Calculated properties

Q: What does r²SCAN+rVV10 give for Ru substituted at Al sites of the Al3Sc(111)/graphene bilayer coincidence interface (1 solute atom/0.87 nm², supercell matching 3:16 surface cells, rotation θ = 30°, ε(graphene) = 1.8%, 1.8%) (remark: not checked against measurements; an idealized interface, with no sites tried inside the graphene; a lower, rearranged form isn't counted)?
A: The segregation energy from a substitutional site in bulk Al3Sc (negative if bound) (most stable site) is 0.41 eV.

Task: estimate the r2SCAN result for P substituting for Sc at the coincidence interface of Al3Sc(111) with Si-terminated 3C-SiC(111) (solute at an Sc site, 2.9 Å from the interface plane, 1.16 nm² of interface per solute atom, matching 4:13 surface unit cells, rotated 13.9°, SiC at 4.1% and 4.1% strain) (remark: not checked against measurements; an idealized interface, with no sites tried inside the SiC; the solute relaxes over 1 Å off that site).
Answer: segregation energy from a substitutional site in bulk Al3Sc (negative if bound) -0.53 eV

Q: What does PBEsol give for Ru substituting for Al at the Σ11 (113)[1-10] symmetric tilt grain boundary in L12 Al3Sc (one solute atom per 1.11 nm²) (remark: not checked against measurements)?
A: The segregation energy from a substitutional site in bulk Al3Sc (negative if bound) (most stable site) is 0.15 eV.

Q: What does PBEsol give for copper substituted for scandium at the coincidence-site-lattice (CSL) interface of Al3Sc(111) and Ti(0001) (0.87 nm² of interface per solute atom, supercell with 1:4 surface cells, rotation angle 0°, in-plane strains in Ti of -1.6% and -1.6%) (remark: not checked against measurements; an idealized interface, with no sites tried inside the Ti)?
A: The segregation energy from a substitutional site in bulk Al3Sc (negative if bound) (most stable site) is -1.13 eV.

Q: What does r2SCAN give for W substitution for Al at the coincidence-lattice interface between Al3Sc(111) and O-terminated α-quartz SiO2(0001) (solute at an Al site, 2.8 Å from the interface plane, 0.87 nm² of interface per solute atom, matching 3:4 surface unit cells, rotated 30°, SiO2 at 1.7% and 1.7% strain) (remark: not checked against measurements; an idealized interface, with no sites tried inside the SiO2; the partner has distorted; a lower structure may exist)?
A: The segregation energy from a substitutional site in bulk Al3Sc (negative if bound) is -0.24 eV.